Simulation summary

Crystal; System; Theory; Remark; QCC C_Q for In-115 [MHz]; η_Q
a-InGaZnO₄ cooled at a rate of 3 × 10¹² K/s; "In atom (bonded to 6 O; 3.16 Å from the defect) at interstitial H (charge +1; as a hydroxyl; nearest metals Zn at 2.3 Å, Ga at 2.4 Å, Zn at 2.4 Å, In at 2.6 Å and Zn at 2.7 Å)"; DFT-r2SCAN; "such values missed their lab check, which had only other elements; a learned potential made the glass"; 228; 0.88